Simulation summary

Compound  Case  Theory  Remark  Vibrational frequency in the harmonic approximation [cm^-1]
baddeleyite (ZrO₂)  complex of a C-on-O substitution and a Si-on-Zr substitution, charge +3, at a 3-fold site of O, C1 symmetry, local vibrational mode: the highest of 3, mainly a stretch of O-C  RPBE at r2SCAN's lattice  its lab check passed, but had no case like this  1241